ordered ScSi0.5Ge0.5Se3 in #146 by r²SCAN+D3(BJ) → lattice constant a 6.525 Å, lattice constant c 19.92 Å, density 4.508 g/cm³, mean distance to the nearest neighbour 2.395 Å, shortest distance from Sc to its first shell of neighbours 2.721 Å, longest distance from Sc to its first shell of neighbours 2.760 Å
ordered NaIn0.5Ga0.5Te2 in #121 by r²SCAN (remark: without LO-TO splitting) → highest zone-center phonon 217 cm-1